Mn3FeB2 in Fmm2, #42 by r²SCAN → distance from Mn to its farthest first-shell neighbor 2.732 Å
Li2TaNbO6 in Amm2, +1% biaxial strain in the (001) plane by PET-OMat-S (machine-learned potential) → atomic volume 14.5 A^3/atom
MnSi2 in I4/mcm by HSE06 (remark: without LO-TO splitting) → highest phonon wavenumber at q = 0 (without LO–TO splitting) 416 cm^-1
ordered Mg0.25Cd0.75Se0.25Te0.75 in Amm2, #38 by PBEsol+D3 → atomic volume 31.7 A^3/atom
TaHfTiGe6 in P2, #3 by r²SCAN → atomic volume 16.4 A^3/atom
GaAl4InN6 in Cm, #8 by PBEsol → average electronic part of the relative permittivity 5.242, directionally averaged long-wavelength refractive index 2.290
epsilon-FeSi-type nickel monosilicide, -1.2% uniaxial strain along [111] by HSEsol → computed electronic band gap 0.00 eV; vs measured: unstrained NiSi (Pnma): band gap = 0 eV (metallic, no gap)
ordered NaMgP0.5As0.5 in P4mm, #99 by LDA (remark: doubtful: it includes the strain energy of another functional's geometry) → heat of formation -0.66 eV/atom